Formula & Case & Method & Remark & Result \\
\hline
α-cristobalite SiO2(101) with 4.9 single silanols per nm² & reaction O-Zr(MeCp)2(OMe)* + O3 → O-Zr(MeCp)(OMe)(MeCpO3)* (oxidant's insertion; following O-H* + Zr(MeCp)2Me(OMe) → O-Zr(MeCp)2(OMe)* + CH4; the grafted Zr is bonded to one O of the surface), 1.63 nm² cell & HSE06-D3(BJ)//r2SCAN+rVV10 & not checked against measurements; one determinant describes ozone poorly & activation barrier (from the adsorbed state) 0.08 eV; transition-state energy (relative to the separated reactants) -0.16 eV; reverse barrier 0.89 eV; overall barrier (largest rise from any state to a later one) 0.08 eV \\
hydroxylated monoclinic HfO2(-111), with 2.3 terminal OH and 2.3 bridging OH per nm² & reaction O-Mg(C5H5)* + H2O → O-Mg(OH)* + CpH (co-reactant's ligand exchange; following O-H* + MgCp2 → O-Mg(C5H5)* + CpH; the grafted Mg is bonded to two O and one OH of the surface), 1.31 nm² cell & RPBE//r2SCAN+rVV10 & r2SCAN+rVV10 missed its lab check on barriers; a higher saddle may lie on the way; the barrier may be largely the molecule's release from another site; the saddle covers only a later part of the step & activation barrier (from the adsorbed state) 0.59 eV; transition-state energy (relative to the separated reactants) -0.13 eV; overall barrier (largest rise from any state to a later one, desorption included) 0.59 eV \\
clean Ge(001) 2×1 & reaction GeH3CH3(g) → GeH2CH3* + H* (dissociative adsorption) at neighbouring atoms of two dimers in one row (bare Ge and bare Ge), 2.56 nm² cell & r2SCAN+rVV10 & this method missed its lab check on barriers & activation barrier (from the adsorbed state) 0.69 eV; transition-state energy (relative to the separated reactants) 0.12 eV; reverse barrier 1.66 eV; overall barrier (largest rise from any state to a later one) 0.69 eV \\
stepped silicon (001)-(2×1) surface, nonrebonded SB edge structure, all other surface sites capped by H & reaction SiCl3* + H* → SiCl2* + HCl(g) (elimination from an adsorbed fragment; the group's Cl leaves with the other site's H) at two neighbouring atoms of a step's edge (Si-SiCl3 and Si-H), 4.73 nm² cell & r2SCAN+rVV10 & not checked against measurements; a lower path may exist & activation barrier 3.20 eV \\
hydroxylated wurtzite ZnO(0001), with 5.6 bridging OH per nm² & reaction OH* + phenol → OPh* + H2O (surface group's replacement), 1.08 nm² cell & r2SCAN+rVV10 & not checked against measurements; no saddle was found; the barrier from the intact adsorbed state is unknown; the polar slab has an unscreened field; the product isn't quite the equation's & activation barrier (from the start of the path) 0.00 eV; overall barrier (largest rise from any state to a later one, desorption included) 1.41 eV \\
α-Al2O3(0001), hydroxylated, 15.3 bridging OH groups/nm² & reaction (O)2AlEt* + H2O → (O)2Al(OH)* + C2H6 (co-reactant's ligand exchange; following O-H* + AlEt3 → O-AlEt2* + C2H6 and then O-H* + O-AlEt2* → (O)2AlEt* + C2H6; the grafted Al is bonded to two O and one OH of the surface), 1.37 nm² cell & RPBE//r2SCAN+rVV10 & r2SCAN+rVV10 missed its lab check on barriers & activation barrier (from the adsorbed state) 1.11 eV; transition-state energy (relative to the separated reactants) 0.84 eV; reverse barrier (from the adsorbed products) 2.32 eV \\
β-Si3N4(0001) slab whose surface carries 6.0 F atoms and 6.0 NH species per nm² & etch step (*N)SiF3 + Cl(g) → *N• + SiClF3(g) (Cl• breaking the last Si-N back bond, from the Si side; once the site has reacted with 2 HF), 1.50 nm² cell & r2SCAN+rVV10 & this method missed its lab check on barriers; semilocal DFT tends to lower or remove radicals' barriers & activation barrier (from the adsorbed state) 0.62 eV; reverse barrier (from the adsorbed products) 0.40 eV \\
anatase TiO2(001) after fluorination to 4.7 terminal F per nm² & etch step *TiF + HCl(g) → *TiF-Cl + H (on 1 O) (HCl splitting its H-Cl bond), 1.28 nm² cell & rev-vdW-DF2//r2SCAN+rVV10 & not checked against measurements; a higher saddle may lie on the way; the saddle covers only a later part of the step & activation barrier (from the adsorbed state) 0.33 eV; transition-state energy (relative to the separated reactants) 0.01 eV; overall barrier (largest rise from any state to a later one) 0.33 eV \\